silver chromium sulfide AgCrS2 [R3m, rhombohedral], neutral Ag vacancy, biaxially strained by -2% in the (0001) plane, cell of 28 atoms by PBE+U (remark: doubtful: the moment doesn't fit the electron count, so bands are partly filled on this k-mesh) → net spin magnetic moment per cell 20.15 μ_B, maximum local spin moment 3.189 μ_B
FePS3, neutral Fe vacancy in a sheet, 30-atom simulation cell by DFT-LDA → net spin magnetic moment per cell 1.999 μ_B, maximum local spin moment 0.434 μ_B
InP [I-4m2], Pb substituting for In, under -0.5% of biaxial strain in the (001) plane, 1 in 16 by DFT (PBE) (remark: doubtful) → net spin magnetic moment per cell 0.499 μ_B, maximum local spin moment 0.055 μ_B
europium telluride EuTe [I4/mmm, tetragonal], Yb-on-Eu substitution, 25% Yb-doped, under -2% (001) epitaxial strain by DFT (PBE) (remark: 4f moments left out) → net spin magnetic moment per cell 20.96 μ_B, maximum local spin moment 6.609 μ_B